Computed values

We ran r²SCAN on tin impurity at the (10-13)[1-210] symmetric tilt boundary in hexagonal close-packed ruthenium (substituting for Ru 2.3 Å from the boundary plane, one solute atom per 0.67 nm²) (remark: this method missed its lab check) and found that its E$_{seg}$ relative to a substitutional site in bulk Ru (negative if bound) is -0.33 eV.